Relaxed structures from a DFT study of an ordered monolayer of the carboxylic acid C13H26O2 (R-COOH → RCOO* + H*, R = dodecyl, H* on a surface anion) on bare β-Ga2O3(010)

They can include metastable forms, forms that only their symmetry keeps from distorting, and reference structures, such as a clean host or a free molecule. Many lattices were held, and may come from another functional. Learned potentials proposed many of the starting structures, and made any amorphous part.

A slab (39 C, 24 Ga, 78 H and 42 O atoms), relaxed in rev-vdW-DF2 with the first 20 atoms held:
183
Lattice="2.8843 11.8541 0 -5.7975 0 0 0 0 42" pbc="T T F"
O -4.342 0.069 1.014
O -4.298 3.641 1.036
O -1.664 3.983 1
O -1.263 7.878 1.001
O 1.372 8.219 1.035
O 1.416 11.791 1.014
Ga -4.383 1.8 1.404
Ga -0.049 4.481 1.366
Ga -2.877 7.38 1.366
Ga 1.456 10.06 1.404
Ga -1.458 0.983 2.488
Ga -2.792 4.064 2.471
Ga -0.135 7.796 2.471
Ga -1.469 10.877 2.488
O 0.099 5.854 2.574
O -3.025 6.006 2.574
O 0.068 2.008 2.723
O -2.979 2.07 2.684
O 0.053 9.79 2.684
O -2.995 9.852 2.723
O -1.495 0.031 4.142
O -1.624 4.063 4.114
O -1.299 7.789 4.107
O 1.295 7.971 4.136
O -1.435 11.846 4.136
O -4.225 3.886 4.157
Ga 0.004 4.917 4.223
Ga -2.931 6.95 4.201
Ga -4.473 1.917 4.264
Ga 1.531 9.955 4.252
Ga -1.467 1.046 5.689
O -3.035 2.082 5.713
Ga -2.777 4.045 5.67
O -3.002 5.941 5.733
Ga -0.128 7.81 5.652
O 0.1 9.793 5.687
O -3.061 9.893 5.75
Ga -1.471 10.817 5.671
O 0.13 1.962 5.787
O 0.035 5.902 5.77
O -1.387 7.863 7.193
O 1.305 7.982 7.208
O -1.498 0.025 7.256
Ga -4.437 1.888 7.308
O -4.286 3.875 7.322
O -1.6 4.065 7.265
Ga -2.962 6.937 7.299
Ga 1.511 9.948 7.277
O -1.425 11.81 7.259
Ga -0.006 4.987 7.412
O -3.049 2.061 8.654
Ga -2.832 3.99 8.727
Ga -0.214 7.839 8.69
O 0.148 9.712 8.676
Ga -1.599 0.995 8.817
O -3.039 10.055 8.795
Ga -1.352 10.744 8.769
O 0.068 1.797 8.866
O -3.094 5.919 8.874
O 0.18 6.046 8.921
H -4.118 5.997 9.104
H -3.265 9.38 9.544
H 0.292 2.383 9.622
O -1.289 8.196 10.282
O -1.681 3.699 10.39
O -1.738 0.123 10.539
O -1.076 11.52 10.508
O -3.505 8.312 10.612
O -3.876 3.788 10.652
C -2.364 7.862 10.915
C -2.721 3.572 11.144
C 0.068 11.554 11.085
H -0.332 5.946 11.896
H -2.791 6.062 11.924
C -2.222 6.985 12.137
H -0.807 1.901 12.339
H -0.175 7.61 12.442
H 1.889 9.864 12.398
C 0.121 11.085 12.518
C -2.557 3.151 12.581
C -0.784 6.697 12.57
H -0.603 10.255 12.6
H -3.287 2.342 12.763
H -0.443 3.567 12.778
H -2.787 7.484 12.946
H 2.201 11.517 12.948
C -1.142 2.737 12.981
C 1.497 10.672 13.04
H -3.183 0.053 13.134
H -2.906 3.993 13.209
H 1.167 5.187 13.897
C -0.713 6.243 14.028
H -1.325 5.334 14.178
H -5.074 1.132 14.304
H 1.324 6.885 14.361
C -1.075 2.327 14.452
C 0.707 5.979 14.521
H -2.55 9.035 14.476
C 1.423 10.204 14.496
H -1.758 1.474 14.633
H 0.741 9.332 14.57
H -1.177 7.019 14.668
H -4.789 2.816 14.769
C 0.328 1.958 14.929
H -2.332 10.704 15.01
H -1.459 3.154 15.082
C -3.013 9.834 15.087
H 0.965 10.997 15.12
H -3.187 4.456 15.894
C 0.765 5.58 15.994
H 0.117 4.698 16.163
H -3.632 0.35 16.31
H -2.969 6.153 16.335
C 0.364 1.548 16.401
C -3.623 5.274 16.5
H -1.263 8.209 16.55
C -3.084 9.379 16.547
H -0.32 0.692 16.562
H 0.328 6.393 16.606
H 2.038 8.505 16.629
H -3.353 2.041 16.75
C -4.039 1.187 16.912
H -0.042 2.376 17.016
H -1.036 9.893 17.031
C -1.718 9.027 17.141
H 2.247 10.18 17.156
H -1.774 3.709 17.893
C -3.59 4.883 17.977
H -4.264 4.019 18.142
H -1.517 5.402 18.334
H 0.643 11.436 18.33
C -4.03 0.799 18.39
C -2.194 4.54 18.495
H -4.01 5.71 18.581
H 0.032 7.423 18.608
C -1.776 8.613 18.612
H -1.842 11.808 18.552
H -2.465 7.753 18.728
H -1.949 1.272 18.759
C -2.647 0.427 18.921
H -4.434 1.641 18.987
H 0.283 9.11 19.068
C -0.408 8.253 19.195
H -2.22 9.436 19.206
H -0.378 2.961 19.906
C -2.183 4.15 19.973
H -2.868 3.294 20.13
H -0.11 4.651 20.35
C -2.657 0.053 20.402
H 2.005 10.674 20.386
C -0.796 3.795 20.505
H -2.602 4.984 20.57
H -0.473 11.064 20.563
H 1.343 6.655 20.686
C -0.458 7.857 20.67
H -0.576 0.517 20.778
H -1.149 7 20.798
H -3.067 0.9 20.988
C 1.602 11.536 20.955
H 1.604 8.35 21.11
C 0.909 7.5 21.256
H -0.898 8.688 21.256
H -4.779 2.19 21.927
C -0.792 3.403 21.983
H -1.482 2.552 22.136
H -4.499 3.885 22.384
H -2.424 9.949 22.444
C 1.584 11.192 22.445
C 0.601 3.038 22.496
H -1.203 4.237 22.582
H 0.875 10.361 22.616
C 0.859 7.132 22.74
H -3.119 5.927 22.785
H 0.168 6.28 22.879
H -2.121 11.648 22.867
H -1.702 0.2 23.011
C -2.835 10.817 22.986
H -2.868 7.633 23.216
C -3.566 6.785 23.316
H 0.419 7.974 23.307
H 0.585 2.752 23.559
H -2.872 10.555 24.055
H -3.626 6.522 24.383

A slab (39 C, 24 Ga, 78 H and 42 O atoms), relaxed in rev-vdW-DF2 with the first 20 atoms held:
183
Lattice="2.8843 11.8541 0 -5.7975 0 0 0 0 42" pbc="T T F"
O -4.342 0.069 1.014
O -4.298 3.641 1.036
O -1.664 3.983 1
O -1.263 7.878 1.001
O 1.372 8.219 1.035
O 1.416 11.791 1.014
Ga -4.383 1.8 1.404
Ga -0.049 4.481 1.366
Ga -2.877 7.38 1.366
Ga 1.456 10.06 1.404
Ga -1.458 0.983 2.488
Ga -2.792 4.064 2.471
Ga -0.135 7.796 2.471
Ga -1.469 10.877 2.488
O 0.099 5.854 2.574
O -3.025 6.006 2.574
O 0.068 2.008 2.723
O -2.979 2.07 2.684
O 0.053 9.79 2.684
O -2.995 9.852 2.723
O -1.49 0.021 4.138
O -4.224 3.885 4.147
O -1.631 4.061 4.112
O -1.298 7.799 4.11
O -1.433 11.838 4.14
Ga 0 4.907 4.203
Ga -2.926 6.945 4.216
O 1.301 7.976 4.153
Ga -4.462 1.911 4.258
Ga 1.543 9.949 4.258
Ga -1.453 1.048 5.674
O -3.029 2.062 5.701
Ga -2.793 4.048 5.674
O 0.057 5.908 5.737
Ga -0.135 7.813 5.663
O 0.109 9.795 5.702
Ga -1.461 10.822 5.683
O 0.138 1.965 5.772
O -2.972 5.953 5.753
O -3.054 9.903 5.775
O -1.577 3.99 7.225
O -1.334 7.835 7.23
O -1.483 0.036 7.257
Ga -4.418 1.918 7.295
O -4.254 3.868 7.253
Ga 0.002 4.911 7.307
O 1.345 7.99 7.271
Ga 1.507 9.957 7.288
O -1.444 11.839 7.268
Ga -2.918 6.895 7.375
O -3.064 2.121 8.688
Ga -0.111 7.869 8.702
O 0.136 9.788 8.66
Ga -1.601 1.07 8.771
Ga -2.763 4.047 8.758
O 0.183 5.951 8.846
Ga -1.333 10.829 8.796
O 0.092 1.802 8.859
O -3.097 5.874 8.875
O -2.991 10.021 8.857
H 1.217 5.898 9.059
H 0.177 2.496 9.551
H -3.159 9.381 9.581
O -1.371 3.729 10.27
O -1.32 7.974 10.366
O -1.749 0.218 10.494
O 0.876 7.912 10.622
O -1.074 11.531 10.573
O -3.501 3.893 10.849
C -0.291 7.855 11.132
C 0.076 11.71 11.109
C -2.285 3.749 11.183
H -0.657 1.853 12.401
H 1.538 9.776 12.416
H 0.257 3.356 12.524
C -1.899 3.618 12.635
H 0.708 5.765 12.588
C -0.465 7.58 12.605
C 0.201 11.477 12.592
H -1.449 7.1 12.745
H 2.361 11.316 12.668
C -0.622 2.824 12.931
H 1.636 7.222 12.895
H -0.699 10.939 12.93
H -1.801 4.649 13.028
C 1.483 10.725 12.981
H -2.699 0.616 13.083
C 0.682 6.723 13.142
H -0.511 8.547 13.141
H -2.764 3.182 13.162
H -5.062 0.802 14.3
C -0.481 2.589 14.437
H -3.001 8.701 14.369
H -4.135 2.288 14.548
C 1.525 10.449 14.483
H -3.986 4.673 14.587
C 0.608 6.463 14.643
H -2.127 10.212 14.656
H -1.394 2.081 14.809
H -3.063 6.156 14.845
H 0.613 9.894 14.782
C -5.061 1.762 14.852
H -0.336 5.94 14.896
C -3.045 9.655 14.929
H -0.454 3.564 14.962
H 1.486 11.408 15.037
C -4.001 5.637 15.13
H 0.576 7.425 15.191
H -1.788 7.603 16.346
H -0.886 11.571 16.256
C -5.016 1.488 16.356
C -3.035 9.37 16.431
H -2.874 1.218 16.523
H -2.747 3.6 16.521
C -3.987 5.371 16.632
H -0.896 9.104 16.624
H -0.142 0.952 16.654
H 1.836 8.826 16.704
C -3.8 0.678 16.806
H -1.847 5.098 16.786
H -5.038 2.449 16.904
H 0.884 4.837 16.922
C -1.825 8.563 16.897
H -3.075 10.328 16.987
C -2.772 4.558 17.076
H -4.008 6.332 17.18
H 0.351 10.489 18.229
C -3.782 0.404 18.31
H -0.579 6.519 18.326
C -1.824 8.288 18.4
H -1.642 0.137 18.501
H -1.487 2.516 18.462
C -2.741 4.278 18.577
H 0.314 8.019 18.6
H -1.824 11.718 18.592
H -0.599 4.02 18.735
H -2.753 7.749 18.673
C 0.314 11.451 18.776
H -3.816 1.365 18.859
H -3.663 3.735 18.866
C -0.616 7.48 18.873
H -1.862 9.249 18.949
C -1.52 3.473 19.019
H -2.77 5.236 19.131
H 1.564 9.414 20.214
H 0.641 5.451 20.311
C 0.314 11.181 20.281
H -0.228 1.441 20.426
C -0.62 7.21 20.378
C -1.498 3.192 20.521
H 2.452 10.915 20.498
H -1.546 6.665 20.647
H 1.519 6.958 20.593
H -0.616 10.643 20.553
H 0.644 2.952 20.705
H -2.609 0.29 20.825
H -2.419 2.642 20.8
C 1.52 10.375 20.762
C 0.592 6.412 20.859
H -0.667 8.171 20.923
C -0.276 2.399 20.981
H -1.542 4.151 21.072
H -3.01 8.335 22.209
H -3.904 4.391 22.294
C 1.507 10.1 22.267
H -4.75 0.377 22.396
C 0.584 6.134 22.364
C -0.266 2.116 22.483
H 0.58 9.555 22.527
H -2.139 9.849 22.535
H -0.335 5.576 22.624
H -3.059 5.917 22.635
H -3.907 1.905 22.734
C -3.075 9.301 22.736
H -1.182 1.556 22.752
C -3.986 5.351 22.829
H 1.457 11.06 22.813
C -4.83 1.335 22.935
H 0.521 7.092 22.912
H -0.325 3.073 23.035
H -3.113 9.093 23.817
H -4.023 5.133 23.908
H -4.858 1.114 24.013

A slab (39 C, 24 Ga, 78 H and 42 O atoms), relaxed in rev-vdW-DF2 with the first 20 atoms held:
183
Lattice="2.8843 11.8541 0 -5.7975 0 0 0 0 42" pbc="T T F"
O -4.342 0.069 1.014
O -4.298 3.641 1.036
O -1.664 3.983 1
O -1.263 7.878 1.001
O 1.372 8.219 1.035
O 1.416 11.791 1.014
Ga -4.383 1.8 1.404
Ga -0.049 4.481 1.366
Ga -2.877 7.38 1.366
Ga 1.456 10.06 1.404
Ga -1.458 0.983 2.488
Ga -2.792 4.064 2.471
Ga -0.135 7.796 2.471
Ga -1.469 10.877 2.488
O 0.099 5.854 2.574
O -3.025 6.006 2.574
O 0.068 2.008 2.723
O -2.979 2.07 2.684
O 0.053 9.79 2.684
O -2.995 9.852 2.723
O -1.497 0.029 4.139
O -1.624 4.06 4.108
O -1.303 7.786 4.105
O 1.295 7.974 4.14
O -1.432 11.844 4.143
O -4.224 3.884 4.153
Ga 0.004 4.912 4.215
Ga -2.935 6.946 4.207
Ga -4.47 1.912 4.268
Ga 1.535 9.956 4.253
Ga -0.138 7.811 5.649
Ga -1.47 1.055 5.678
O -3.039 2.084 5.723
Ga -2.781 4.04 5.659
O -2.994 5.936 5.741
O 0.09 9.787 5.692
Ga -1.473 10.835 5.693
O 0.13 1.962 5.782
O 0.054 5.908 5.752
O -3.061 9.901 5.755
O -1.552 0.02 7.23
O -1.55 4.055 7.214
O -1.378 7.824 7.2
O 1.317 7.97 7.222
Ga -4.474 1.907 7.34
O -4.256 3.88 7.323
Ga -2.958 6.912 7.324
Ga 1.494 9.945 7.267
O -1.448 11.825 7.289
Ga 0.033 5 7.387
O -3.098 2.1 8.728
Ga -2.694 3.97 8.708
Ga -0.196 7.835 8.697
O 0.129 9.711 8.654
Ga -1.661 0.967 8.796
O -0.008 1.817 8.833
O -3.083 10.08 8.794
Ga -1.38 10.724 8.788
O -3.097 5.849 8.899
O 0.206 6.036 8.915
H -4.14 5.939 9.102
H -0.111 2.635 9.387
H -3.319 9.391 9.525
O -1.368 3.744 10.114
O -1.367 8.236 10.19
O -1.794 0.139 10.518
O -1.128 11.514 10.512
O -3.57 8.28 10.567
C -2.413 7.866 10.862
C 0.01 11.608 11.092
C -1.729 3.46 11.365
H -0.078 2.152 11.675
O -2.892 3.56 11.77
H -0.189 6.242 11.821
H -2.647 6.029 11.887
C -2.197 7.02 12.086
C -0.552 3.001 12.206
H 0.212 3.8 12.169
H -0.242 7.882 12.45
H 1.735 9.879 12.401
C -0.737 6.896 12.524
C 0.076 11.251 12.55
H -0.724 10.516 12.744
H -2.817 7.459 12.887
H 2.202 11.521 12.866
C 1.438 10.74 13.025
H -3.092 0.315 13.105
C -0.845 2.601 13.65
H -1.571 1.77 13.675
H -4.899 1.344 13.803
H 1.325 5.445 13.781
H -1.184 5.427 14.049
C -0.627 6.376 13.954
H -1.328 3.435 14.189
H -4.61 3.018 14.259
H 1.365 7.129 14.323
C 0.452 2.196 14.354
C 0.809 6.177 14.434
H -2.621 9.095 14.436
C 1.397 10.334 14.499
H -1.139 7.087 14.633
H 0.677 9.502 14.635
H -2.327 10.767 14.931
C -3.033 9.922 15.048
H 1.005 11.174 15.105
C 0.312 1.811 15.827
H -3.035 4.649 15.768
H -3.695 0.602 15.875
H -0.393 0.964 15.934
C 0.885 5.719 15.889
H 0.27 4.808 16.019
H -2.867 6.345 16.236
H -3.435 2.293 16.311
C -4.135 1.445 16.445
H -0.137 2.652 16.391
C -3.495 5.445 16.387
H 0.416 6.489 16.534
H -1.25 8.328 16.497
C -3.073 9.499 16.517
H 2.047 8.63 16.633
H -1.016 10.021 16.946
C -1.695 9.156 17.085
H 2.276 10.314 17.118
H -1.609 3.913 17.802
C -4.188 1.068 17.925
C -3.457 5.041 17.86
H 0.505 11.737 17.913
H -4.104 4.156 18.015
H -4.873 0.21 18.068
H -1.399 5.617 18.223
H -2.125 1.581 18.329
C -2.055 4.74 18.39
C -2.809 0.725 18.491
H -4.626 1.905 18.505
H -3.907 5.852 18.467
H 0.089 7.58 18.561
C -1.721 8.768 18.563
H -2.4 7.903 18.707
H 0.345 9.284 18.952
C -0.34 8.431 19.126
H -2.162 9.598 19.15
H -0.229 3.203 19.851
C -2.048 4.373 19.873
C -2.82 0.361 19.975
H -2.719 3.508 20.039
H 1.852 10.999 19.95
H -0.627 11.366 20.143
H 0.019 4.908 20.249
H -0.74 0.848 20.319
C -0.66 4.049 20.423
C -1.435 0.008 20.516
H -2.485 5.21 20.454
H -3.234 1.209 20.555
H 1.427 6.867 20.639
C -0.358 8.091 20.616
H -1.052 7.245 20.791
H 1.722 8.576 20.975
C 1.02 7.744 21.179
H -0.778 8.947 21.18
H -4.666 2.465 21.904
C -0.666 3.699 21.912
H -2.603 10.245 21.982
C 1.464 11.536 22.01
H -1.367 2.86 22.082
H 0.75 10.715 22.217
H -5.111 0.092 22.27
H -4.37 4.167 22.316
C 0.719 3.333 22.445
H -1.073 4.554 22.484
C -2.947 11.146 22.525
H -1.79 0.557 22.58
H -3.008 6.193 22.727
C 1.006 7.449 22.68
H 0.295 6.625 22.881
H -2.693 7.907 23.071
C -3.413 7.087 23.23
H 0.608 8.33 23.218
H 0.691 3.078 23.516
C -2.912 10.887 24.03
H -3.447 6.876 24.31
H 2.182 10.087 24.312
H -1.908 10.586 24.367
H 2.6 11.792 24.591

A slab (26 C, 24 Ga, 52 H and 40 O atoms), relaxed in rev-vdW-DF2 with the first 20 atoms held:
142
Lattice="2.8843 11.8541 0 -5.7975 0 0 0 0 42" pbc="T T F"
O -4.342 0.069 1.014
O -4.298 3.641 1.036
O -1.664 3.983 1
O -1.263 7.878 1
O 1.372 8.219 1.035
O 1.416 11.791 1.014
Ga -4.383 1.8 1.404
Ga -0.049 4.481 1.366
Ga -2.877 7.38 1.366
Ga 1.456 10.06 1.404
Ga -1.458 0.983 2.488
Ga -2.792 4.064 2.471
Ga -0.135 7.796 2.471
Ga -1.469 10.877 2.488
O 0.099 5.854 2.574
O -3.025 6.006 2.574
O 0.068 2.008 2.723
O -2.979 2.07 2.684
O 0.053 9.79 2.684
O -2.995 9.852 2.723
O -1.632 4.064 4.12
O -1.316 7.796 4.072
O 1.298 7.976 4.116
O -1.43 11.846 4.142
O -1.492 0.042 4.154
O -4.23 3.874 4.172
Ga 0.001 4.908 4.222
Ga -2.937 6.941 4.197
Ga -4.477 1.906 4.273
Ga 1.545 9.974 4.27
Ga -0.118 7.83 5.565
Ga -1.461 1.016 5.728
O -3.025 2.073 5.735
Ga -2.787 4.042 5.677
O -3.008 5.942 5.73
O 0.117 9.797 5.693
Ga -1.447 10.821 5.688
O 0.136 1.944 5.814
O 0.035 5.912 5.758
O -3.047 9.913 5.755
O -1.379 7.867 7.095
O 1.319 7.981 7.131
O -1.481 0.006 7.321
Ga -4.418 1.872 7.327
O -4.284 3.904 7.324
O -1.62 4.117 7.28
Ga -2.939 6.951 7.287
O -1.395 11.788 7.296
Ga -0.008 4.989 7.403
Ga 1.637 9.94 7.387
Ga -0.102 7.82 8.455
O -3.031 2.108 8.645
Ga -2.851 4.033 8.743
Ga -1.586 1.053 8.844
O 0.092 9.605 8.823
O -2.992 9.726 8.825
Ga -1.47 10.637 8.769
O 0.071 1.881 8.853
O -3.092 5.99 8.895
O 0.117 6.082 8.932
H -4.086 6.056 9.149
H 0.375 2.393 9.636
O -1.779 3.749 10.44
O -0.955 11.561 10.405
O -1.614 0.064 10.478
O -3.983 3.795 10.603
C 0.213 11.307 10.875
H 2.114 9.386 11.045
C -2.849 3.553 11.136
H -0.383 9.496 11.754
H -0.885 1.977 12.009
C 0.374 10.275 11.952
C 1.778 9.679 12.056
H -2.2 7.546 12.211
H 2.486 10.456 12.399
H -3.458 2.111 12.533
C -2.74 2.953 12.515
H 1.133 7.692 12.628
C -1.332 2.478 12.883
H 0.066 10.745 12.908
C 1.812 8.482 13.004
H -0.683 3.347 13.092
H -3.135 3.683 13.246
C -2.585 7.9 13.189
H -5.343 0.488 13.37
H -0.724 5.8 13.517
H -1.9 8.704 13.524
H -2.035 0.678 13.844
H -3.211 5.943 13.864
H 1.413 8.779 13.996
C -1.323 1.5 14.056
C -2.544 6.759 14.203
C 0.059 0.902 14.32
C -1.141 6.208 14.459
H -5.038 1.706 14.616
H -1.066 10.667 14.702
H -0.472 7.041 14.753
H 0.724 4.173 14.923
H -1.701 1.989 14.975
H 2.251 10.851 15.079
H -2.97 7.116 15.162
H -1.777 4.299 15.261
C -2.856 11.661 15.387
C -1.112 5.136 15.548
C -1.471 11.073 15.65
C 0.286 4.598 15.849
H -3.663 0.028 15.955
H 0.372 9.037 16.014
H 0.948 5.438 16.136
H -0.355 0.212 16.332
H -3.671 2.548 16.339
H -2.13 9.147 16.383
H -1.545 5.555 16.478
H -0.362 2.701 16.671
C -1.456 9.966 16.704
C 0.303 3.539 16.952
C -0.059 9.403 16.967
C -4.098 2.998 17.258
H -3.977 7.386 17.326
H 0.607 10.219 17.308
H -3.427 3.838 17.521
H -0.688 7.445 17.636
H -1.879 10.354 17.652
H -2.245 0.95 17.768
H -0.133 3.968 17.876
C -0.04 8.269 17.992
H -4.754 1.128 18.123
C 1.361 7.727 18.276
C -4.077 1.963 18.383
H -2.52 5.712 18.641
H 2.007 8.548 18.644
C -2.676 1.423 18.667
H 0.744 5.755 18.904
H -0.493 8.624 18.938
H -1.993 2.233 18.972
H -4.495 2.418 19.301
C 1.379 6.577 19.283
H -2.684 0.669 19.47
C -3.011 6.053 19.568
H -2.375 6.84 20.004
H 0.91 6.912 20.226
H -3.025 5.204 20.27

A slab (26 C, 24 Ga, 52 H and 40 O atoms), relaxed in rev-vdW-DF2 with the first 20 atoms held:
142
Lattice="2.8843 11.8541 0 -5.7975 0 0 0 0 42" pbc="T T F"
O -4.342 0.069 1.014
O -4.298 3.641 1.036
O -1.664 3.983 1
O -1.263 7.878 1
O 1.372 8.219 1.035
O 1.416 11.791 1.014
Ga -4.383 1.8 1.404
Ga -0.049 4.481 1.366
Ga -2.877 7.38 1.366
Ga 1.456 10.06 1.404
Ga -1.458 0.983 2.488
Ga -2.792 4.064 2.471
Ga -0.135 7.796 2.471
Ga -1.469 10.877 2.488
O 0.099 5.854 2.574
O -3.025 6.006 2.574
O 0.068 2.008 2.723
O -2.979 2.07 2.684
O 0.053 9.79 2.684
O -2.995 9.852 2.723
O -1.495 0.02 4.145
O -4.231 3.878 4.126
O -1.613 4.063 4.07
O -1.302 7.806 4.105
Ga 0.007 4.92 4.198
Ga -2.929 6.948 4.223
O 1.304 7.992 4.174
O -1.432 11.814 4.153
Ga -4.472 1.879 4.276
Ga 1.557 9.965 4.274
Ga -2.806 4.017 5.569
Ga -0.145 7.833 5.649
Ga -1.476 1.025 5.708
O -3.043 2.043 5.695
O 0.055 5.924 5.733
Ga -1.458 10.855 5.736
O 0.139 1.908 5.777
O -2.967 5.943 5.755
O 0.112 9.807 5.75
O -3.061 9.941 5.815
O -4.238 3.879 7.125
O -1.551 3.919 7.077
O -1.376 7.873 7.199
O -1.525 0.067 7.332
Ga -0.007 4.862 7.26
O 1.332 7.968 7.297
Ga 1.51 9.98 7.333
Ga -4.533 1.911 7.409
Ga -2.938 6.878 7.395
O -1.396 11.832 7.35
Ga -2.84 4.09 8.459
Ga -0.165 7.812 8.641
Ga -1.454 1.275 8.774
O 0.092 2.138 8.842
O -3.016 2.291 8.837
O 0.199 5.926 8.761
O 0.175 9.694 8.785
O -2.801 5.828 8.905
O -2.952 9.939 8.858
Ga -1.285 10.786 8.872
H -0.12 5.634 9.709
H 2.325 9.985 9.687
O -1.103 7.821 10.345
O -1.958 0.296 10.392
O -1.29 11.758 10.509
C -3.116 0.515 10.907
H 1.902 8.204 10.971
O -0.751 5.691 11.051
C -1.388 6.776 11.074
H -5.106 2.375 11.35
H -2.583 2.337 11.803
H -3.163 6.008 11.9
C -3.261 1.495 12.033
C -2.54 6.91 12.043
C -3.399 8.166 11.96
H -2.761 9.067 12.035
H -0.059 9.549 12.16
C -4.689 1.975 12.292
H -5.322 1.113 12.568
H -2.825 1.016 12.933
H -0.863 3.86 12.854
H 0.697 7.284 12.956
H -4.159 3.922 13.08
H -2.106 6.812 13.057
C 1.346 8.174 13.069
C 0.482 9.433 13.119
H 1.137 10.322 13.223
C -4.739 3.032 13.396
H -1.901 10.838 13.438
C -0.365 3.461 13.757
H 1.857 8.052 14.044
H -0.941 2.572 14.078
H -1.182 8.519 14.162
H -4.232 2.647 14.304
C -0.519 9.399 14.277
C -1.374 10.659 14.396
H -2.405 5.239 14.451
H 0.117 5.428 14.517
H -0.713 11.534 14.553
H -0.858 0.188 14.693
C -0.406 4.515 14.864
H 0.028 9.238 15.227
C -1.819 4.881 15.318
H -3.063 9.732 15.391
C -2.394 10.604 15.534
C -0.319 0.023 15.648
H -2.34 3.971 15.671
H 0.172 4.153 15.738
H -5.443 0.895 15.767
H -2.651 1.479 15.941
H -3.749 6.822 15.915
H -1.249 6.818 16.1
C -1.841 5.939 16.422
H -1.865 10.424 16.491
H 0.881 10.986 16.674
C -3.249 6.396 16.807
C 1.56 11.852 16.798
C -2.149 1.281 16.909
H -1.468 2.138 17.078
H -3.858 5.52 17.1
H -4.5 2.786 17.193
H -1.324 5.542 17.318
H 0.698 8.416 17.362
H -2.612 8.279 17.663
H -3.896 0.403 17.83
H 2.099 11.683 17.751
C -3.264 7.426 17.935
C -3.2 1.241 18.019
C -3.988 2.545 18.14
C 1.135 7.947 18.267
H -3.321 3.391 18.378
H 0.472 7.095 18.512
H -2.814 6.979 18.843
H -0.715 9.982 18.81
H -4.755 2.488 18.929
H -2.706 1.013 18.982
H 1.792 9.792 19.179
C 1.111 8.955 19.416
C -0.291 9.493 19.703
H -0.978 8.68 19.99
H 1.52 8.478 20.326
H -0.286 10.234 20.518

A slab (26 C, 24 Ga, 52 H and 40 O atoms), relaxed in rev-vdW-DF2 with the first 20 atoms held:
142
Lattice="2.8843 11.8541 0 -5.7975 0 0 0 0 42" pbc="T T F"
O -4.342 0.069 1.014
O -4.298 3.641 1.036
O -1.664 3.983 1
O -1.263 7.878 1
O 1.372 8.219 1.035
O 1.416 11.791 1.014
Ga -4.383 1.8 1.404
Ga -0.049 4.481 1.366
Ga -2.877 7.38 1.366
Ga 1.456 10.06 1.404
Ga -1.458 0.983 2.488
Ga -2.792 4.064 2.471
Ga -0.135 7.796 2.471
Ga -1.469 10.877 2.488
O 0.099 5.854 2.574
O -3.025 6.006 2.574
O 0.068 2.008 2.723
O -2.979 2.07 2.684
O 0.053 9.79 2.684
O -2.995 9.852 2.723
O -1.495 0.014 4.149
O -4.219 3.885 4.118
O -1.607 4.075 4.071
O -1.306 7.803 4.106
O -1.429 11.818 4.147
Ga 0.017 4.919 4.197
Ga -2.934 6.949 4.222
O 1.301 7.988 4.174
Ga -4.466 1.886 4.272
Ga 1.56 9.957 4.284
Ga -2.797 4.034 5.567
Ga -1.475 1.028 5.706
O -3.029 2.069 5.688
O 0.099 5.933 5.724
Ga -0.157 7.827 5.652
Ga -1.449 10.831 5.71
O 0.124 1.945 5.755
O -2.957 5.953 5.763
O 0.117 9.778 5.758
O -3.047 9.909 5.813
O -4.235 3.886 7.126
O -1.531 4.012 7.094
O -1.304 7.764 7.235
O -4.268 0.021 7.27
O -1.504 0.052 7.317
Ga 0.03 4.928 7.284
Ga -4.547 1.929 7.377
Ga -2.904 6.859 7.416
O 1.393 7.971 7.413
Ga 1.554 9.97 7.373
Ga -2.808 4.019 8.455
Ga -1.422 1.213 8.791
O 0.104 2.119 8.83
O -2.987 2.231 8.787
Ga -0.145 7.857 8.753
O 0.175 9.747 8.754
Ga -1.242 10.883 8.807
O -3.054 5.749 8.934
O 0.16 5.909 8.886
O -2.921 10.087 8.864
H 1.151 5.825 9.147
H -2.877 9.279 9.435
O -1.709 8.015 10.006
O -1.804 0.414 10.52
O -1.144 11.804 10.46
C -2.974 0.405 11.033
O 0.196 7.717 11.074
C -1.056 7.863 11.124
H -4.038 2.729 11.317
H -2.313 10.022 11.903
H -2.458 3.059 12.069
C -3.427 2.547 12.219
H -2.864 7.517 12.186
C -3.184 1.024 12.378
C -1.869 7.951 12.388
H -4.528 5.042 12.551
H -4.067 0.565 12.842
C -2.023 9.431 12.789
H -2.302 0.847 13.01
H -1.036 9.816 13.113
H -1.38 7.381 13.191
H 0.615 2.681 13.449
C -4.154 3.092 13.448
H 2.568 11.765 13.398
C -4.223 4.617 13.527
H 1.739 9.372 13.508
H -3.212 5.02 13.738
C -3.062 9.673 13.886
H 0.569 7.154 14.021
H -0.433 4.803 14.293
C -3.085 11.144 14.305
H -3.674 2.707 14.369
C 0.595 5.069 14.612
H -2.089 11.42 14.705
H -1.26 1.759 14.794
H -2.855 9.033 14.764
C 0.65 6.557 14.949
H 0.645 11.269 14.942
C 1.65 11.516 15.337
H 1.642 6.801 15.378
H 0.778 4.486 15.537
H -1.436 6.725 15.504
H -0.541 9.071 15.456
C -1.181 1.144 15.713
C -0.444 6.961 15.939
H -0.184 1.378 16.136
H -2.283 3.655 16.076
H 1.775 10.898 16.245
H -3.262 1.324 16.274
C -0.412 8.432 16.35
C -2.268 1.579 16.694
H -0.362 6.329 16.845
H 0.59 8.68 16.752
H -1.559 10.9 16.947
C -2.225 3.073 17.017
H -2.479 8.541 16.987
H -3.39 5.589 17.323
C -1.475 8.782 17.392
H -4.322 3.251 17.512
H -1.243 3.324 17.466
H -2.18 0.995 17.63
C -1.445 10.245 17.833
C -3.344 3.519 17.958
C -3.325 5.015 18.268
H -1.345 8.129 18.277
H -0.446 10.48 18.253
H -5.497 0.879 18.417
H 2.282 10.357 18.448
H 1.322 7.552 18.61
H 0.373 5.194 18.746
H -2.35 5.285 18.719
H -3.277 2.947 18.904
C -2.518 10.598 18.864
C -4.452 5.453 19.206
C -5.36 0.213 19.285
C 1.385 6.945 19.529
H -4.389 0.465 19.742
H -2.398 9.95 19.752
H -0.349 0.451 20.019
H -3.471 7.215 20.036
H -4.394 4.866 20.141
H 0.553 7.244 20.187
